Calculated properties

r2SCAN run on orthorhombic La5Ir2Pt2 (Cmce) finished: smallest iridium–iridium separation d_min = 2.90 Å, minimum lanthanum–iridium bond distance d_min = 3.01 Å, minimum lanthanum–platinum bond distance d_min = 3.06 Å
r²SCAN+rVV10 run on CsKCaCl4 (I4mm) finished: minimum calcium–chlorine bond distance d_min = 2.65 Å, minimum potassium–chlorine bond distance d_min = 3.18 Å, minimum cesium–chlorine bond distance d_min = 3.26 Å
r²SCAN+rVV10 run on ScHBr2 (R3m) finished: minimum scandium–hydrogen bond distance d_min = 2.07 Å, minimum scandium–bromine bond distance d_min = 2.77 Å
r2SCAN run on Sc3SnO (Pm-3m) finished: minimum scandium–oxygen bond distance d_min = 2.22 Å, minimum scandium–tin bond distance d_min = 3.13 Å
r2SCAN run on tetragonal YMoMnSi2 (I-4m2) finished: smallest silicon–silicon separation d_min = 2.42 Å, minimum manganese–silicon bond distance d_min = 2.50 Å, minimum molybdenum–silicon bond distance d_min = 2.50 Å, minimum yttrium–silicon bond distance d_min = 3.05 Å
r2SCAN run on monoclinic Sr3PtGe3 (C2/m) finished: minimum platinum–germanium bond distance d_min = 2.56 Å, smallest germanium–germanium separation d_min = 2.62 Å, minimum strontium–germanium bond distance d_min = 3.17 Å
r²SCAN+rVV10 run on Cs2MgGeS4 (Fddd) finished: minimum germanium–sulfur bond distance d_min = 2.23 Å, minimum magnesium–sulfur bond distance d_min = 2.42 Å, minimum cesium–sulfur bond distance d_min = 3.58 Å
r2SCAN run on tetragonal Ti7Zn (I4/mmm) finished: smallest titanium–titanium separation d_min = 2.87 Å, minimum titanium–zinc bond distance d_min = 2.87 Å
r2SCAN run on Nb10C7 (C2/m) finished: minimum niobium–carbon bond distance d_min = 2.11 Å
r2SCAN run on tetragonal MnNi2Rh (P4/mmm) finished: minimum manganese–rhodium bond distance d_min = 2.57 Å, smallest nickel–nickel separation d_min = 2.57 Å
r²SCAN+U+rVV10 run on CuNpI6 (C2/m) finished: minimum copper–iodine bond distance d_min = 2.69 Å, minimum neptunium–iodine bond distance d_min = 2.92 Å
r2SCAN run on Zr3ZnO (Cmcm) finished: minimum zirconium–oxygen bond distance d_min = 2.28 Å, minimum zirconium–zinc bond distance d_min = 2.79 Å